Computed values

Compound  Space group  Case  Method  Remark  Result
NiPt6W  P4/mmm  neutral vacancy on the Pt sublattice (next to 8 Pt and 4 W), supercell size: 32 atoms, reference: pure elements  vdW-DF  doubtful: it includes the strain energy of another functional's geometry  ΔE_f 0.32 eV
Ti4Pd  I4/mmm  -  r²SCAN+SOC  -  calculated band gap E_g 0.00 eV
AsCd2GeP3Si  P1  -  PBEsol  -  hole conductivity effective mass (directional harmonic mean) 0.187 m_e; Hill shear modulus 36.24 GPa; modulus of elasticity (Hill average) 93.45 GPa; maximum zone-centre vibrational frequency of the computational cell 456.6 cm⁻¹; mixing enthalpy with respect to C2 Cd2Si2P3As and C2 Cd2Ge2P3As -0.109 meV/atom; Poisson's ratio (Voigt–Reuss–Hill average) 0.289
Mn5Ga6  Immm  (001) surface, 17.7 Å film  r2SCAN  -  mean nearest-neighbour (NN) spacing 2.598 angstrom; film thickness t from the outermost nuclear positions 17.11 angstrom; smallest interatomic separation 2.554 angstrom
Pt2AuSn4  R-3m  (0001) surface, 9.2 Å film  HSE06  doubtful  workfunction 3.96 eV
BaS4Ti(110)  C2/c  12.7-Å-thick slab  HSE12  -  calculated band gap E_g 2.64 eV
AgMg2Sr(001)  Cmcm  4.2-Å-thick slab  mTASK  -  electronic DOS in a window of about ±0.2 eV centered on the Fermi energy 0.543 states/eV per atom
CdHg5S6  P1  neutral Hg vacancy (site 3 of 3), 24-atom cell  PBEsol+D3(BJ)  -  total magnetization of the cell 0.000 μB; maximum atom-resolved spin moment 0.000 μB